First-principles data

COOH adsorbed on Ni/Si-terminated NiSi(111) by rev-vdW-DF2 → nearest surface Si distance from adsorbate O 1.80 Å, nearest surface Si distance from adsorbate C 1.93 Å, length of the longest O-C bond within the adsorbed species 1.32 Å, r(O–H) within the adsorbate 0.98 Å
RuAl [Pm-3m], free-standing 1.81 nm thick (111) film, 21 atomic layers, both faces Al-terminated, 300 K, current along [1-21] by r2SCAN meta-GGA (remark: not checked against measurements) → width-normalized ballistic conductance at ΔEF = -0.2 eV 20.8 G₀/nm, width-normalized ballistic conductance at ΔEF = -0.1 eV 20.1 G₀/nm, width-normalized ballistic conductance at ΔEF = +0.1 eV 17.9 G₀/nm, width-normalized ballistic conductance at ΔEF = +0.2 eV 15.9 G₀/nm
Al [Fm-3m], cleavage through a sheet of Ge on Al sites in the (111) plane, 3.63 Ge per nm² or 1 per 4 primitive cells of the plane, neutral cell, cut between atomic planes 2.30 Å apart by PBEsol on rescaled r²SCAN geometries (remark: not checked against measurements) → change in rigid work of separation per Ge atom relative to the pure crystal -0.30 eV, critical stress σc for rigid cleavage, estimated at the r²SCAN peak-stress opening 11.0 GPa, relative change in cohesive strength vs. the pure crystal (estimated at the r2SCAN peak-stress separation) -9.4 %
cation-deficient wurtzite ZnO with 2.08% of cation sites vacant to compensate Hf on 2.08% of cation sites, zero stress, single Zn46HfO48 SQS, monodomain state by r²SCAN+rVV10 (remark: not checked against measurements) → piezoelectric coefficient e33 1.58 C/m2, piezoelectric coefficient e31 -0.57 C/m2, piezoelectric coefficient e15 -0.49 C/m2, e31,eff of a substrate-clamped thin film -1.49 C/m2
first transition state for hydrolysis of the Ga-As bond of the GaAs cluster model Ga(OH)2(H2O)-AsH2 in aqueous solution, 3 further explicit waters, in pure water, hydrolysis; at this point: H transfer by B3LYP-D4/C-PCM → Ga–As(leaving group) distance 2.454 Å, absolute value of the imaginary frequency 1071 cm^-1
the gas-phase reaction Te(OMe)2 + NH3 → Te(NH2)(OMe) + MeOH by ωB97M-V//PBE0-D3(BJ) (remark: not checked against measurements) → 298 K reaction enthalpy 5.2 kJ mol⁻¹, ΔG_rxn at 298 K and 1 bar -1 kJ mol⁻¹, ΔG_rxn at 500 K and 1 bar -6 kJ mol⁻¹, ΔG_rxn at 700 K and 1 bar -11 kJ mol⁻¹
SiHI adsorbed on Ru/Si-terminated CsCl-type RuSi(110) by rev-vdW-DF2 (remark: this method missed its lab check) → ΔEf (vs. SiH4(g), HI(g), H2(g)) -1.83 eV
N2H4* → NH2NH* + H* on Mo(110) precovered with 10.7 O/nm², supercell area of 1.12 nm² by RPBE//rev-vdW-DF2 (remark: the layer has a lower arrangement that the search missed; the barrier may be too high, as the path starts above the reactants' lowest state; any barrier to entering the layer is left out) → ETS − E(gas-phase reactant) 0.24 eV
adsorbate-free Cu (111) facet, surface Cu atom (bonded to 9 Cu, and to C of the adsorbate; 0.1 Å above the adsorbate-free surface's top heavy atom; Cu-Cu 2.52 to 2.56 Å, Cu-adsorbate C 1.84 Å) beside reacted Cr(CO)6 (split into C5CrO5 (on Cu) and CO (on Cu)), 1.14 nm⁻² coverage by PBEsol ΔSCF on r²SCAN+rVV10 geometries (remark: its lab check passed, but had no case like this; other products may be lower) → Cu 2p3/2 binding energy (referenced to the Fermi level, calibrated to one measured line) 933.44 eV, Cu 2p3/2 core-level shift with respect to the substrate line 0.63 eV
erbium-doped tetragonal HfO2 (space group P42/nmc) with Er on 18.8% of its cation sites and compensating vacancies on 4.69% of its O sites, 0 GPa, Hf26Er6O61 quasirandom supercell, single configuration by DFT-LDA (remark: not checked against measurements; the tetragonal cell is distorted, and is tetragonal only on average; the cell is held, and may deform if free; nearer to cubic than to tetragonal) → direction-averaged optical permittivity 5.02
3C-SiC [F-43m], O on C's site next to a vacancy of C, in its lowest form at each charge by HSE06 hybrid DFT (remark: not checked against measurements) → CTL (+2/+1) referenced to the valence band edge, cell volume changed hydrostatically by -1.5% 1.370 eV, CTL (+2/+1) referenced to the valence band edge, cell volume changed hydrostatically by +1.5% 1.396 eV, Ev-referenced +2/+1 charge-state transition energy at -2% biaxial strain in the (001) plane, most favourable orientation 1.305 eV, Ev-referenced +2/+1 charge-state transition energy at +2% biaxial strain in the (001) plane, most favourable orientation 1.242 eV, CTL (+2/+1) from the valence band edge at -1% strain, [110] uniaxial loading, most favourable orientation 1.274 eV, CTL (+2/+1) from the valence band edge at +1% strain, [110] uniaxial loading, most favourable orientation 1.363 eV
ZB InP, V_In-V_P complex, charge-state-specific ground-state geometry by DD-r²SCAN → Ω_rel for q = +1 with EF at the valence-band maximum 4.7 Å^3, relaxation volume at charge +1, Fermi level at the bottom of the conduction band 18.7 Å^3, lower bound over defect orientations of the formation energy change per unit tensile biaxial strain in the (001) plane, charge +1, Fermi level at VBM -46 meV/%, largest (most positive) strain derivative of the formation energy among defect orientations, (001) biaxial tension, charge state +1, Fermi level at the valence band maximum -5 meV/%, strain sensitivity of the defect formation energy under [110] uniaxial tensile stress, signed minimum over orientations (q = +1, Fermi level at VBM) -38 meV/%, max ∂E_form/∂ε for [110] uniaxial stress, tension positive, maximum taken over orientations, charge state q = +1, εF = VBM 2 meV/%